{"formula": "hexagonal Mg3Mo3N10W2", "sg": "P63/mmc", "case": "(10-10) facet", "xc": "r2SCAN", "specific surface energy [J m⁻²]": 2.84}